Computed values

Task: estimate the r2SCAN+rVV10 result for one Ta atom on free-standing pristine monolayer WSe₂ in the 1H phase, under 2% biaxial tension (adatom at its binding site).
Answer: Bader charge of Ta 0.73 e, Hirshfeld moment of Ta 3.00 μB, net spin moment 5 μB, shortest Ta-Se distance 2.53 Å and shortest Ta-W distance 3.16 Å

Q: What does PBEsol on HSE06 geometries give for the Hf_Al-Li_Al complex in wurtzite AlN in P6₃mc (charge +1, spin 1, about Cs symmetry, nucleus: N with 2 Al at 1.85 Å, 1 Li at 1.98 Å and 1 Hf at 1.99 Å, 3.22 Å from the atom with the most spin)?
A: The isotropic ¹⁴N hyperfine coupling a is 2.64 MHz, the axial ¹⁴N hyperfine coupling b (A∥ = a + 2b) is 2.19 MHz, the quadrupole coupling eQVzz/h of ¹⁴N is -1.13 MHz and the net spin on the atom (in its Voronoi cell) is 0.110 electrons.

Q: What does r2SCAN with semicore states give for an O atom (bonded to 3 In at 2.08 to 2.10 Å) in a-InGaZnO (In:Ga:Zn = 3:2:1) (quenched, defect-free, sample ID 5) (remark: such values missed their lab check; a learned potential made the glass)?
A: The quadrupole coupling C_Q of ¹⁷O is 4.70 MHz.

Task: estimate the B3LYP-D4/C-PCM result for the first transition state in the aqueous oxidation of the Si-H bond of SiH(SiH3)F-H (a cluster model of silicon) by H2O2 (3 further explicit waters, etchant at 1 mol/L, multistep oxidation; at this point: Si-O forms and H transfer).
Answer: Si-H distance (bond to the leaving group) 1.487 Å, magnitude of the imaginary frequency 363 cm-1, Si-O distance (forming bond) 1.996 Å and angle between the forming bond and the bond to the leaving group 80 degrees

Q: What does harmonic transition-state theory on RPBE//rev-vdW-DF2 give for the reaction SiCl4* → SiCl3* + Cl* on Si-terminated PtSi(011) (axes b < a < c) precovered with 3.8 CH3 per nm² (surface cell area 1.58 nm²) (remark: the saddle is mainly another motion than the bond's breaking; may be too fast, as any rise to the separated fragments isn't counted)?
A: The log10 of the reaction probability per collision from the gas (300 °C, if the layer doesn't block it) is -13.5.

Q: What does rev-vdW-DF2 give for the band of the Al-C stretch of CH3 bonded to Al and Mo (mixed with the Mo-C stretch of CH3 bonded to Al and Mo; one mode per cell) at the reacting site after the step AlMe3 → AlMe2* + Me* on bare molybdenum (110) substrate (cell area 1.1 nm²) (remark: the product may have lower forms)?
A: The mean length of the stretching bonds is 2.111 Å.

Q: What does r2SCAN give for an extra Ga atom in amorphous Ni55W45 (relaxed from the largest voids, mean over sites) (remark: a learned potential made the glass)?
A: The Bader charge of Ga (at the easiest hop's saddle) is 0.05 e, the Bader volume of Ga (at the easiest hop's saddle) is 12.5 Å³, the magnetic moment of Ga (at the easiest hop's saddle) is 0 μB and the distance from Ga to its nearest atom (at the easiest hop's saddle) is 2.30 Å.

Task: estimate the r2SCAN result for migration of the Ru interstitial in RhSi in Pnma (b is the shortest and c the longest lattice vector).
Answer: Bader charge of Ru (in the lowest state) -0.64 e, magnetic moment of Ru (in the lowest state) 0 μB, relaxation volume (in the lowest state) 19.8 Å³, shortest Ru-Si distance (in the lowest state) 2.38 Å and shortest Ru-Rh distance (in the lowest state) 2.61 Å

Q: What does HSE06 give for ZnS (wurtzite), Ca content 41.7% of cation sites (fully relaxed, single Zn₂₈Ca₂₀S₄₈ SQS, single domain) (remark: not checked against measurements)?
A: The elastic constant C11 is 64 GPa, the elastic constant C12 is 41 GPa, the elastic constant C13 is 38 GPa, the elastic constant C33 is 55 GPa and the elastic constant C44 is 19 GPa.

Q: What does PBEsol give for the band of the Si-Si stretch of SiH2 bonded to two Si (mixed with the Si-Si stretch of SiH3 bonded to Si; one mode per cell) at the reacting site after the step Si2H6(g) → Si2H5* + H* (at two neighbouring top atoms (bare Si and bare Si)) on (111)-oriented silicon with hydrogen surface termination outside the reaction site (cell area 1.2 nm²) (remark: not checked against measurements; the product may have lower forms)?
A: The infrared intensity (per cell, field normal to the surface) is 0.0 km/mol.

Q: What does r2SCAN+rVV10 give for a V_O–H complex near the a-HfO₂/1L-WS₂ interface (z = 1.1 Å into amorphous HfO₂, with z = 0 at interface 1) (remark: one site in one model; the passivant doesn't stay bonded at the defect; includes a wider rearrangement of the stack; the same calculation in HSE06 missed its lab check)?
A: The transition level above valence band of monolayer WS2 (+3/+1) is 1.59 eV.

Task: estimate the r2SCAN result for an O atom (bonded to 2 Ga and 1 Zn; 3.90 Å from the defect) at an O vacancy holding one H (charge -1; as H on metal; the missing O was bonded to 1 In, 1 Ga and 1 Zn; nearest metals Ga at 1.7 Å, In at 2.0 Å, Zn at 2.2 Å, Ga at 3.2 Å and Ga at 3.7 Å) in amorphous In-Ga-Zn oxide (In:Ga:Zn = 1:4:1) (remark: such values missed their lab check; a learned potential made the glass; metals trap two of the electrons, and in HSE06 such forms are almost never as stable as charge +1).
Answer: quadrupole coupling C_Q of ¹⁷O 6.13 MHz and field-gradient asymmetry η 0.83